Calculated properties

Crystal & Space group & System & Method & Remark & Result \\
\hline
hydroxylated α-Al₂O₃(0001) with 15.3 bridging OH/nm² & - & reaction O-AlMe2* + O3 → O-AlMe(CH2-OOOH)* (oxidant's insertion; following O-H* + AlMe3 → O-AlMe2* + CH4; the grafted Al is bonded to one O and one OH of the surface), periodic surface cell, 1.37 nm² & HSE06-D3(BJ)//r2SCAN+rVV10 & not checked against measurements; a higher saddle may lie on the way; an electron probably moves on adsorption; its electronic state is in doubt; one determinant describes ozone poorly; the surface has already gained unpaired spins & forward reaction barrier from the adsorbed state 0.92 eV; overall kinetic barrier (largest cumulative energy climb between any state and a later one) 0.92 eV \\
cubic Si & #227 & Hf substituting for Si at the (111) coherent twin boundary, charge state 0 & HSE06 on r2SCAN geometries (VASP) & not checked against measurements; a lower structure may be missing & E_seg at the site nearest the fault plane, negative for binding -0.047 eV; minimum segregation energy among sites near the fault, negative if attractive -0.347 eV \\